Simulation summary

single Co adatom on Al(111) with Mn in a quarter of its top layer | DFT-PBEsol (remark: not checked against measurements; the adatom is metastable, as it's lower once it enters or rearranges the surface; a lower route may have been missed; the adatom is partly embedded, or the surface buckles under it; functionals disagree on its spin; the added element's arrangement is assumed) | lowest-barrier direction's hop activation energy 1.821 eV
ZrCl₄ adsorbed on the clean NiO(100) surface, 0.73 intact molecules per nm² | rev-vdW-DF2//r2SCAN+rVV10 (remark: not checked against measurements; no Hubbard U) | electronic adsorption energy ΔE_ads, exothermic negative -2.68 eV
HZO (HfZrO₄) [#7], Al–N defect pair (Al_Zr–N_O), polar orthorhombic phase, Hf and Zr in alternate (001) planes, charge +3, spin 1/2, on the O site with 1 Hf and 2 Zr at a mean 2.11 Å, about C1 symmetry, nucleus: O with 1 N at 1.32 Å, 1 Zr at 2.17 Å and 1 Hf at 2.51 Å, 1.32 Å from the atom with the most spin | DD-PBE0 on HSE06 geometries | isotropic ¹⁷O HFCC -20.7 MHz | ¹⁷O anisotropic HFCC A_aniso (A∥ = A_iso + 2A_aniso) -40.6 MHz | ¹⁷O quadrupolar coupling constant CQ -11.5 MHz | Voronoi atomic spin population ρ 0.225 electrons
TiSi₂(C54)(001), rearranged from the bare surface, at 5.1 adsorbed F per nm², reaction HF(g) → F(surface) + 1/2 H2(g), surface unit cell of 1.57 nm² | rev-vdW-DF2//r2SCAN+rVV10 (remark: not checked against measurements; a rebuilt layer, which a real surface needn't reach) | mean reaction energy between zero coverage and this coverage -1.74 eV
initially bare Si(100), with buckled dimers (p(2×2)), then modified (added HCl: 0.8 per nm²), recoil ejection of H from the surface, kick along the outward normal to the H atom, which has 1 H-Si bond to the surface and lies 0.49 Å below the highest atom, 1.18 nm² cell at 0 K, one trajectory after a recoil of 3.683 eV | r2SCAN molecular dynamics | site-projected magnetic moment of the H (atomic spheres) at 2.14 fs 0.00 μ_B | site-projected magnetic moment of the H (atomic spheres) at 4.97 fs 0.00 μ_B | site-projected magnetic moment of the H (atomic spheres) at 9.22 fs 0.32 μ_B | site-projected magnetic moment of the H (atomic spheres) at 15.28 fs 0.36 μ_B
siloxane-bridged α-quartz SiO₂(0001), bare, surface O atom (bonded to 2 Si, and to Al of the adsorbate; 0.1 Å above the adsorbate-free surface's top heavy atom) beside intact adsorbed AlMe2(OiPr), θ = 0.70 nm⁻² | r2SCAN+rVV10 | min. O-Si bond distance 1.65 Å | max. O-Si bond distance 1.71 Å | oxygen–aluminum bond distance to the adsorbate 1.96 Å
dissociation step *Pt(CH₂CHCH₂)(CH₂CHCH) → *Pt(CH₂CHCH₂) + *CH₂CHCH on the (111) facet of Pt | r2SCAN+rVV10//rev-vdW-DF2 (remark: this method puts whole depositions too far uphill) | energy of reaction with all species adsorbed separately -0.11 eV
dissociation of adsorbed Si₃H₈ into SiH₃SiHSiH₃* and H* on Si-terminated Mo₃Si(110) bearing 3.7 N(CH₃)₂ per nm², 1.35 nm² surface supercell | optB88-vdW//rev-vdW-DF2 (remark: not checked against measurements; the layer rearranges into a higher form than its reference, and a lower one may exist; an adsorbate has partly split; the search may have missed a lower arrangement of the layer) | energy of reaction with all species adsorbed separately -0.42 eV
amorphous indium-zinc oxide (1:5 In:Zn), H atom (neighbours Zn at 1.69 Å (which has 3 O), Zn at 1.72 Å (3 O); nearest O at 2.87 and 2.95 Å) at an O vacancy holding one H (charge +1; as H on metal; the missing O was bonded to 1 In and 3 Zn; nearest metals Zn at 2.0 Å, Zn at 2.2 Å, In at 2.6 Å, Zn at 2.7 Å and Zn at 3.2 Å) | HSE06 on r2SCAN geometries (remark: such values missed their lab check, which had only other elements; a learned potential made the glass) | quadrupolar coupling C_Q(²H) 0.050 MHz | quadrupole asymmetry parameter η 0.61
protonolysis reaction BCl₃(g) + (CH₃)₃CNH₂(g) → BCl₂NHC(CH₃)₃(g) + HCl(g) | ωB97X-D3(BJ) | r(B–N) for the bond formed in the first product 1.39 Å | Mayer bond order of the new B-N bond in the first product 1.47 | first product's Hirshfeld charge on boron 0.16 e | d(H–Cl) of the new bond in the second product 1.28 Å | H–Cl Mayer bond order in the second product (new bond) 0.99
Si₂H₆(a) → SiH₃SiH₂(a) + H(a) on the Rh(211) surface with a preadsorbed chlorine density of 5.6 atoms/nm², 1.07 nm² surface supercell | optB88-vdW//rev-vdW-DF2 (remark: the same calculation in rev-vdW-DF2 missed its lab check on clean surfaces' barriers; the saddle has no imaginary mode on a rigid slab; the saddle is mainly another motion than the bond's breaking) | transition-state level on the energy profile, with the gas-phase reactant as zero -0.35 eV
otherwise clean Si(001)-2×1, reaction Br* + H* → HBr(g) (recombinative desorption) at facing atoms of two dimer rows (Si-Br and Ge-H), 2.36 nm² cell | rev-vdW-DF2//r2SCAN+rVV10 (remark: r2SCAN+rVV10 missed its lab check on barriers; a state with two lone dangling bonds may have a lower, spin-polarized form; no saddle was found) | activation energy Ea 1.87 eV
4H-SiC [P63mc], B on C's site next to Mg on Si's site, 4H polytype, charge 0, spin 1/2, on the hexagonal site of Si and the quasi-cubic site of C, about C1 symmetry, nucleus: C with 3 Si at 1.83 to 1.85 Å and 1 Mg at 2.07 Å, 3.43 Å from the atom with the most spin | DD-PBE0 on HSE06 geometries (remark: this charge is never the stable one) | isotropic ¹³C hyperfine coupling constant 10.6 MHz | ¹³C anisotropic hyperfine parameter b (A∥ = a + 2b) 11.1 MHz | Voronoi atomic spin population ρ 0.110 electrons
uncovered (111) face of iridium, band of the antisymmetric C-H stretch of CH3 bonded to Al and Ir (the higher in wavenumber of 2 such; one mode per cell) at the reacting site before the step Cl* + AlMe2* → AlMe2Cl (earlier: AlMe2Cl monomer dissociates at its bond to Cl), 1.0 nm² supercell | DFT-PBEsol | average length of the bonds undergoing the stretching vibration 1.104 Å
interstitial O near the Al₂O₃/Ga-terminated GaAs(001) interface, 2.4 Å into the GaAs from interface 2, the lower cation-terminated (001) face of GaAs against Al2O3, bonded to 1 As + 1 Ga at charge 0, bonded to 4 Ga at charge -2 | HISS (remark: one site in one model; a metastable level in HSE06; its depth differs with its charge; the same calculation in HSE06 missed its lab check) | thermodynamic charge transition level ε(-1/-2) referenced to the GaAs valence band maximum 0.27 eV
AlF₃/α-AlF₃(011̄2) with one AlF₃ unit added, ligand transfer F* + Si(CH3)3(NMe2) → NMe2* + SiF(CH3)3, which hands NMe2 to the added Al atom (originally bonded to 5 F), surface unit cell of 1.92 nm² | r2SCAN+rVV10 (remark: this method missed its lab check on barriers) | E(TS) − E(adsorbed state) 1.38 eV | apparent activation barrier relative to the separated reactants -0.10 eV | reverse barrier (from the adsorbed state) 0.92 eV